DFT results

At the LAK on r2SCAN geometries level, a Ga atom (bonded to 4 O at 1.80 to 1.90 Å) in InGaZnO4 quenched into the amorphous state at 3 K ps⁻¹ (non-defective cell, melt-quench realization 2) (remark: such values missed their lab check; a learned potential made the glass) shows a ⁷¹Ga quadrupole coupling constant (C_Q) of -15.2 MHz.